tetragonal C3A (Ca3Al2O6) (I4/mmm, tetragonal), (101) surface plane, 10.8 Å film by HSE → E_vac − E_CBM 1.65 eV
rhombohedral CdAlSbS(11-20) surface (R3m, rhombohedral), 6.4 Å film by HSE → E_vac − E_CBM 3.95 eV